DFT results

Compound & Space group & Case & Theory & Result \\
\hline
TiAl3-type InPd3 & I4/mmm, tetragonal & cobalt substituting for palladium (Co(Pd)) (site 1 of 2), 1 in 24 & DFT-PBEsol & N(E) within ~0.4 eV of E_F 0.597 states/eV per atom; spin polarisation in the vicinity of the Fermi level -19.90 %; total spin magnetic moment of the cell 2.206 μB; highest spin moment of any atom 1.921 μB \\
Sr4Ag & Pm-3m & neutral H interstitial, 35-atom cell & DFT-PBEsol & N(E) within ~0.4 eV of E_F 0.946 states/eV per atom \\
NiIr3La2P4 & P-4m2, tetragonal & neutral antisite phosphorus on the nickel sublattice (P(Ni)), 40-atom cell & r2SCAN+rVV10 & N(E) within ~0.4 eV of E_F 0.397 states/eV per atom \\
AlPd6Mo & P4/mmm, tetragonal & lead substituting for molybdenum (Pb(Mo)), 1 in 4 & DFT (r2SCAN) & N(E) within ~0.4 eV of E_F 0.503 states/eV per atom; spin polarisation in the vicinity of the Fermi level 28.96 %; total spin magnetic moment of the cell 3.236 μB; highest spin moment of any atom 1.216 μB \\